Computed values

Crystal & Symmetry & Theory & Band-gap shift per unit pressure [meV/GPa] & Calculated change in band gap per unit volumetric strain [eV] & Calculated direct band gap deformation potential ∂Eg,dir/∂ln V [eV] & B [GPa] \\
\hline
NaSi2O4(OH)·H2O & #43 & r2SCAN & 89.2 & -3.95 & -4.14 & 44.3 \\
CsZnAlAs2 & Cmme & r2SCAN+rVV10 & -56.0 & 1.37 & 0.92 & 24.5 \\